First-principles data

Na3ClI2 [Imm2]
functional: hybrid DFT (HSE06)
density: 2.515 g/cm³
mean distance to the nearest neighbour: 2.829 Å
lattice constant a: 4.816 Å
lattice constant b: 14.67 Å
lattice constant c: 6.695 Å
mean distance from the Na site to its first shell of neighbours: 2.728 Å

V<sub>3</sub>Se [I-42m, No. 121]
functional: DFT (r2SCAN)
density: 7.059 g/cm³
mean distance to the nearest neighbour: 2.432 Å
lattice constant a: 9.596 Å
lattice constant c: 4.736 Å
mean distance from the Se site to its 8 nearest neighbours: 2.467 Å

B1 TiO
functional: DFT (r2SCAN)
density: 5.460 g/cm³
mean distance to the nearest neighbour: 2.133 Å
lattice constant a: 4.267 Å
shortest distance from Ti to another atom: 2.133 Å
expt.: density = 4.93 g/cm³ (cubic), a = 4.18 Å (fcc, 298 K)

La3RuPb [Pm-3m]
functional: DFT (r2SCAN)
density: 7.428 g/cm³
mean distance to the nearest neighbour: 2.952 Å
lattice constant a: 5.452 Å
mean distance from the Pb site to its 12 nearest neighbours: 3.855 Å

ordered GaSe<sub>0.5</sub>S<sub>0.5</sub> [P2/m, No. 10]
functional: DFT (PBEsol)
density: 4.904 g/cm³
lattice constant b: 3.757 Å
β of the conventional cell: 91.44 °
mean distance from the Ga site to its 4 nearest neighbours: 2.445 Å

ZrS2O6 [P-3m1]
functional: r2SCAN+D3(BJ)
density: 3.187 g/cm³
mean distance to the nearest neighbour: 1.584 Å
lattice constant a: 5.332 Å
lattice constant c: 5.321 Å
mean distance from the S site to its 3 nearest neighbours: 1.523 Å

MoCu3S4 [P-43m]
functional: DFT (r2SCAN)
density: 4.251 g/cm³
mean distance to the nearest neighbour: 2.302 Å
lattice constant a: 5.452 Å
mean distance from the S site to its 4 nearest neighbours: 2.322 Å

Fe4Ga3Ge [P4/mmm]
functional: DFT (PBEsol)
density: 9.061 g/cm³
mean distance to the nearest neighbour: 2.457 Å
lattice constant a: 2.848 Å
lattice constant c: 11.41 Å
mean distance from the Ga site to its 8 nearest neighbours: 2.479 Å

In4Al2N5Sb [P3m1]
functional: r2SCAN+rVV10
density: 6.035 g/cm³
mean distance to the nearest neighbour: 2.084 Å
lattice constant a: 3.325 Å
lattice constant c: 20.25 Å
mean distance from the Sb site to its first shell of neighbours: 2.868 Å

ZrCr<sub>2</sub>B<sub>4</sub> [Immm, No. 71]
functional: DFT (r2SCAN)
density: 6.143 g/cm³
mean distance to the nearest neighbour: 1.985 Å
lattice constant a: 3.045 Å
lattice constant b: 3.192 Å
lattice constant c: 13.26 Å
mean distance from the Zr site to its 12 nearest neighbours: 2.456 Å

La2Rh3Ag [R-3m]
functional: DFT (r2SCAN)
density: 9.882 g/cm³
mean distance to the nearest neighbour: 2.856 Å
lattice constant a: 5.564 Å
lattice constant c: 13.06 Å
mean distance from the Ag site to its 6 nearest neighbours: 2.705 Å

PuRu2 [P63/mmc]
functional: DFT (PBEsol)
density: 14.77 g/cm³
mean distance to the nearest neighbour: 2.705 Å
lattice constant a: 5.257 Å
lattice constant c: 8.382 Å
mean distance from the Ru site to its 6 nearest neighbours: 2.619 Å
expt.: PuRu2 (Cu2Mg type, Fd-3m): density = 14.06 g/cm³ (Pu-rich, X-ray density)

SrTiSb<sub>2</sub>O<sub>8</sub> [C2/c, No. 15]
functional: DFT (r2SCAN)
density: 4.653 g/cm³
mean distance to the nearest neighbour: 1.942 Å
lattice constant a: 16.70 Å
lattice constant b: 5.803 Å
lattice constant c: 8.408 Å
β of the conventional cell: 117.4 °

Tl<sub>2</sub>Te<sub>5</sub> [C2/m, No. 12]
functional: DFT (r2SCAN)
density: 6.833 g/cm³
mean distance to the nearest neighbour: 3.039 Å
lattice constant a: 11.29 Å
lattice constant b: 8.908 Å
lattice constant c: 5.624 Å
β of the conventional cell: 115.8 °

NbCo2 [I41/amd]
functional: DFT (PBEsol)
density: 9.541 g/cm³
mean distance to the nearest neighbour: 2.498 Å
lattice constant a: 3.594 Å
lattice constant c: 22.72 Å
mean distance from the Nb site to its 12 nearest neighbours: 2.618 Å

Y<sub>2</sub>Ge<sub>3</sub>Si<sub>2</sub> [C2/m, No. 12]
functional: DFT (r2SCAN)
density: 5.308 g/cm³
mean distance to the nearest neighbour: 2.643 Å
lattice constant a: 10.98 Å
lattice constant b: 3.850 Å
lattice constant c: 6.716 Å
β of the conventional cell: 95.50 °

Fe<sub>3</sub>Pb<sub>4</sub> [C2/m, No. 12]
functional: DFT (r2SCAN)
density: 10.91 g/cm³
mean distance to the nearest neighbour: 2.697 Å
lattice constant a: 13.11 Å
lattice constant b: 4.352 Å
lattice constant c: 5.583 Å
β of the conventional cell: 107.8 °

Au<sub>8</sub>Cd<sub>3</sub> [C2/m, No. 12]
functional: DFT (r2SCAN)
density: 15.96 g/cm³
mean distance to the nearest neighbour: 2.915 Å
lattice constant a: 9.414 Å
lattice constant b: 4.109 Å
lattice constant c: 10.61 Å
β of the conventional cell: 104.2 °

K<sub>2</sub>CaMnV<sub>2</sub>O<sub>8</sub> [P-3m1, No. 164]
functional: hybrid DFT (HSE06)
density: 3.409 g/cm³
mean distance to the nearest neighbour: 1.899 Å
lattice constant a: 5.652 Å
lattice constant c: 7.095 Å
mean distance from the Ca site to its 6 nearest neighbours: 2.650 Å

SrPb<sub>2</sub>As<sub>2</sub> [P-3m1, No. 164]
functional: DFT (r2SCAN)
density: 6.937 g/cm³
mean distance to the nearest neighbour: 3.004 Å
lattice constant a: 5.138 Å
lattice constant c: 6.825 Å
mean distance from the Pb site to its 4 nearest neighbours: 3.014 Å

AlGaSSe2 [Cm], Cm order with 71% unlike pairs
functional: hybrid DFT (HSE06)
density: 3.886 g/cm³
mean distance to the nearest neighbour: 2.287 Å

In<sub>2</sub>Ga<sub>2</sub>BAs<sub>5</sub> [Imm2, No. 44], 20% unlike-species pairs, Imm2 ordering
functional: hybrid DFT (HSE06)
density: 5.477 g/cm³
mean distance to the nearest neighbour: 2.428 Å

MgPb<sub>2</sub>I<sub>6</sub> [C2/m, No. 12]
functional: r2SCAN+rVV10
density: 5.510 g/cm³
mean distance to the nearest neighbour: 3.064 Å
lattice constant a: 18.89 Å
lattice constant b: 4.390 Å
lattice constant c: 8.884 Å
β of the conventional cell: 100.8 °

WFe<sub>2</sub>Pt [I-4m2, No. 119]
functional: DFT (PBEsol)
density: 15.77 g/cm³
mean distance to the nearest neighbour: 2.614 Å
lattice constant a: 3.697 Å
lattice constant c: 7.560 Å
mean distance from the W site to its 12 nearest neighbours: 2.634 Å

Rb2Cd2SbBi [P4mm]
functional: DFT (r2SCAN)
density: 5.674 g/cm³
mean distance to the nearest neighbour: 3.245 Å
lattice constant a: 4.956 Å
lattice constant c: 8.655 Å
mean distance from the Sb site to its 4 nearest neighbours: 3.001 Å

C<sub>16</sub>H<sub>10</sub>ZnN<sub>4</sub>S<sub>4</sub> [C2, No. 5]
functional: rVV10
density: 1.794 g/cm³
mean distance to the nearest neighbour: 1.265 Å
lattice constant a: 22.83 Å
lattice constant b: 4.864 Å
lattice constant c: 7.951 Å
β of the conventional cell: 108.7 °

Ir<sub>2</sub>Co<sub>2</sub>NiAl<sub>5</sub> [C2/m, No. 12]
functional: DFT (PBEsol)
density: 9.332 g/cm³
mean distance to the nearest neighbour: 2.487 Å
lattice constant a: 12.22 Å
lattice constant b: 4.143 Å
lattice constant c: 5.062 Å
β of the conventional cell: 104.9 °

GeSb<sub>2</sub>S<sub>4</sub> [I-4m2, No. 119]
functional: DFT (r2SCAN)
density: 4.583 g/cm³
mean distance to the nearest neighbour: 2.702 Å
lattice constant a: 5.457 Å
lattice constant c: 10.81 Å
mean distance from the Sb site to its 6 nearest neighbours: 2.724 Å

Ti4S2Se5Te [P3m1]
functional: r2SCAN+D3(BJ)
density: 4.955 g/cm³
mean distance to the nearest neighbour: 2.520 Å
lattice constant a: 3.526 Å
lattice constant c: 24.21 Å
mean distance from the Ti site to its 6 nearest neighbours: 2.542 Å

Cr5NiTe8 [P2/m]
functional: DFT (r2SCAN)
density: 6.507 g/cm³
mean distance to the nearest neighbour: 2.737 Å
lattice constant a: 6.966 Å
lattice constant b: 4.010 Å
lattice constant c: 12.24 Å
β of the conventional cell: 90.88 °

MnFeCo3Ni2Pd [C2/m]
functional: DFT (r2SCAN)
density: 8.912 g/cm³
mean distance to the nearest neighbour: 2.522 Å
lattice constant a: 7.357 Å
lattice constant b: 7.073 Å
lattice constant c: 7.324 Å
β of the conventional cell: 90.16 °

Ag<sub>2</sub>Mn<sub>2</sub>TiSe<sub>6</sub> [P-31m, No. 162]
functional: DFT (PBEsol)
density: 6.367 g/cm³
mean distance to the nearest neighbour: 2.581 Å
lattice constant a: 6.293 Å
lattice constant c: 6.443 Å
mean distance from the Mn site to its 6 nearest neighbours: 2.553 Å